DFT results

## α-cristobalite SiO2(101) surface with 4.9 single silanol groups per nm², band of the antisymmetric C-H stretch of CH3 bonded to N (the lower in wavenumber of 2 such; 3 modes per cell) at the reacting site after the step Zn-O-H* + Hf(NMe2)4 → Zn-O-Hf(NMe2)3* + HNMe2 (earlier: ZnMe2 binds at O-H and loses Me as CH4, then H2O replaces the grafted group's Me with OH, releasing CH4), simulation cell of 1.6 nm²
r²SCAN+rVV10 results
remark: the product may have lower forms
average length of the stretching bonds: 1.101 Å
longitudinal Cartesian force constant between the bonded atoms: 27.4 eV/Å²

## a-Si3N4 surface model with NH2 and NH terminations (areal densities of 4.3 and 4.3 nm⁻², respectively), band of the antisymmetric Si-C stretch of CH3 bonded to Si (mixed with the antisymmetric Si-N stretch of N bonded to three Si; the higher in wavenumber of 2 such; one mode per cell) at the reacting site after the step N-H* + SiMe3(NMe2) → N-SiMe3* + HNMe2, simulation cell of 1.2 nm²
DFT-PBEsol results
remark: one small patch, and a learned potential made the glass; the product may have lower forms
average length of the stretching bonds: 1.878 Å